First-principles data

Calculations on Ba2Ir in Cmcm with PBE yield a net moment of 0.00 μB/atom.

With r²SCAN, we obtain for Sr3YScO6 in R-3c a net moment of 0.00 μB/atom.

Calculations on CsCdCl3 in P63/mmc with r2SCAN+rVV10 yield a net moment of 0.00 μB/atom.

Calculations on 3R-Lu2CCl2 with r2SCAN+rVV10 yield a net moment of 0.00 μB/atom.

Calculations on Ca3Cu2P2S in P63/mmc with r2SCAN+rVV10 yield a net moment of 0.00 μB/atom.

With r²SCAN, we obtain for YCu2O2Cl in Cmmm a net moment of 0.00 μB/atom.

With r2SCAN+rVV10, we obtain for PtSbS in P213 a net moment of 0.00 μB/atom.

Calculations on Mg3Rh8In4Sn3 in Cmmm with r²SCAN yield a net moment of 0.00 μB/atom.

With r2SCAN+rVV10, we obtain for Yb3SiO in Pnma a net moment of 0.00 μB/atom.

Calculations on La2C2Te in C2/m with r²SCAN yield a net moment of 0.00 μB/atom.

Calculations on Ca2SiO4 in P21/c with r²SCAN yield a net moment of 0.00 μB/atom.

Calculations on CaSc2Se4 in Pnma with r2SCAN+rVV10 yield a net moment of 0.00 μB/atom.